Within harmonic transition-state theory on optB88-vdW//rev-vdW-DF2, the surface reaction O3_ads → O2_ads + O_ads on Ru(0001) with 2.9 × 10¹⁴ cm⁻² of preadsorbed C2H5 (cell cross-section 1.02 nm^2) (remark: the same calculation in rev-vdW-DF2 missed its lab check on clean surfaces' barriers; an adsorbed state may be short-lived; it may split as it lands; the layer rearranges into a higher form than its reference, and a lower one may exist; the search may have missed a lower arrangement of the layer; no saddle, as the path falls straight to the products; may be too fast, as any rise to the separated fragments isn't counted; a reactant or product has no intact minimum) is found to have a common logarithm of the rate constant of the back reaction in s⁻¹ per site, at 300 °C and unit coverages of -15.7.
the elementary step CH3CHCHC* → CH2CHCHC* + H* on the Al/Cu-terminated θ-CuAl2(101) surface was studied in harmonic transition-state theory on optB88-vdW//rev-vdW-DF2 (remark: the same calculation in rev-vdW-DF2 missed its lab check on barriers; the surface itself rearranges), where its common logarithm of the rate constant of the back reaction in s⁻¹ per site, at 300 °C and unit coverages equals 4.5.
Within harmonic transition-state theory on RPBE//rev-vdW-DF2, Al(CH3)3(a) → Al(CH3)2(a) + CH3(a) on Al-terminated RuAl(100) with 6.5 adsorbed CH3 per nm² (cell cross-section 1.07 nm^2) (remark: the layer rearranges into a higher form than its reference, and a lower one may exist; an adsorbed state may be short-lived; only an estimate, as no saddle converged) is found to have a common logarithm of the rate constant of the back reaction in s⁻¹ per site, at 300 °C and unit coverages of 6.2.
Within harmonic transition-state theory on RPBE//rev-vdW-DF2, C2H6(a) → 2 CH3(a) over Rh(100) is found to have a common logarithm of the rate constant of the back reaction in s⁻¹ per site, at 300 °C and unit coverages of -0.4 and a log10 of the reaction probability per incident gas molecule at 300 °C of -21.1.
SiH2Cl2* → SiH2Cl* + Cl*, Ni/Si-terminated NiSi(111), 1.9 Me-amd nm⁻² precoverage (1.54 nm² cell, Me-amd: N,N'-dimethylacetamidinate) was studied in harmonic transition-state theory on optB88-vdW//rev-vdW-DF2 (remark: the same calculation in rev-vdW-DF2 missed its lab check on clean surfaces' barriers; the layer rearranges into a higher form than its reference, and a lower one may exist; the search may have missed a lower arrangement of the layer; getting through the layer probably has a higher barrier; an earlier saddle may be higher), where its common logarithm of the rate constant of the back reaction in s⁻¹ per site, at 300 °C and unit coverages equals 3.4.
the reaction SiH2I2* → SiH2I* + I* on Si-terminated Mo3Si(110) precovered with 3.7 PF3 per nm² (cell cross-section 1.35 nm^2) was studied in harmonic transition-state theory on RPBE//rev-vdW-DF2 (remark: the layer rearranges into a higher form than its reference, and a lower one may exist; only an estimate, as no saddle converged), where its common logarithm of the rate constant of the back reaction in s⁻¹ per site, at 300 °C and unit coverages equals 3.3 and its log10 of the reactive sticking coefficient at 300 °C, neglecting site blocking by the layer equals -15.1.
the surface reaction N2O_ads → N2_ads + O_ads on Mo(110) with 4.5 × 10¹⁴ cm⁻² of preadsorbed N(CH3)2 (cell cross-section 1.12 nm^2) was studied in harmonic transition-state theory on r²SCAN+rVV10//rev-vdW-DF2 (remark: the same calculation in rev-vdW-DF2 missed its lab check on clean surfaces' barriers; the barrier may be far too high, as the path may not begin at the reactant's lowest pose; the barrier may be far too high, as the top wasn't joined to the reactant; no saddle, as the path falls straight to the products), where its common logarithm of the rate constant of the back reaction in s⁻¹ per site, at 300 °C and unit coverages equals -22.1.